Simulation summary

With DFT (r2SCAN), we obtain for an O atom (bonded to 2 Ga and 1 Zn; 2.99 Å from the defect) at an O vacancy (charge +2; the missing O was bonded to 1 In, 1 Ga and 2 Zn; nearest metals Zn at 2.2 Å, In at 2.5 Å, Ga at 2.7 Å, Zn at 3.0 Å and In at 3.5 Å) in a-InGaZnO4 (cooling rate 3 K/ps) (remark: such values missed their lab check; a learned potential made the glass; includes a lasting rearrangement of the glass) a quadrupole coupling C_Q of ¹⁷O of 4.38 MHz and a field-gradient asymmetry η of 0.69.